{"compound": "amorphous HfO2 with 6.7 OH/nm²", "system": "reaction C8H11O2Si* + H* → C6H6 + C2H6O2Si* at a full inhibitor layer of trimethoxy(phenyl)silane (bound by SiPh(OMe)3 + H* → SiC8H11O2* + CH4O; 2.5 per nm²), simulation cell cross-section 1.19 nm²", "method": "r2SCAN+rVV10", "remark": "one patch of a glass that a learned potential made; other bonds change too", "Bader atomic charge of the O atom taking part in the reaction, at the transition state [e]": -1.38, "Bader atomic charge of the H atom taking part in the reaction, at the transition state [e]": 0.42, "Bader atomic charge of the Si atom taking part in the reaction, at the transition state [e]": 3.25, "Bader atomic charge of the C atom taking part in the reaction, at the transition state [e]": -0.61}
{"compound": "methylated amorphous SiO2 (a model of SiOCH), with 2.8 Si-CH3 and 1.4 OH per nm², carrying the product of O-H* + CoCp2 → O-Co(C5H5)* + CpH", "system": "reaction Co(C5H5)* + H2 → CoH(C5H5)* + H* (with that H on an atom that held the fragment), simulation cell cross-section 1.45 nm²", "method": "r2SCAN+rVV10", "remark": "one patch of a glass that a learned potential made; the precursor's own reaction is doubtful; the slab may have a lower form", "Bader atomic charge of the O atom taking part in the reaction, at the transition state [e]": -1.44, "Bader atomic charge of the Co atom taking part in the reaction, at the transition state [e]": 0.81}